DFT results

compound; space group; method; compression modulus [GPa]; measured
Li3Pd2CuH9 (lithium palladium copper hydride); P4/mmm, No. 123; DFT-r2SCAN; 87; -
Be3MgGeN4; P3m1, No. 156; DFT-r2SCAN; 192; -
HgS; C2/c; DFT-r2SCAN; 17; HgS (phase not stated): bulk modulus = 68.6 GPa
ScSiSe3; R-3, No. 148; DFT-r2SCAN; 23; -